Simulation summary

| crystal | symmetry | theory | density [g/cm³] |
|---|---|---|---|
| Sc₃Zr₃RuTe₂ | P-62m | r²SCAN | 6.41 |
| Ba2BiSbS5 | Cmc21 | r²SCAN+rVV10 | 5.07 |
| NaSn₂As₂ | R-3m | r²SCAN+rVV10 | 5.35 |
| Sr4Ca5 | I4/mmm | r²SCAN | 2.08 |
| Sr₂Ca₃ | Fdd2 | r²SCAN | 2.02 |
| NaFe₂O₃ | P2₁/m | r²SCAN+U | 4.78 |
| Ba₂Pt₃CuSb₄ | P-4m2 | r²SCAN | 9.67 |
| Sr₂Au₃In₄Ga | P-4m2 | r²SCAN | 8.64 |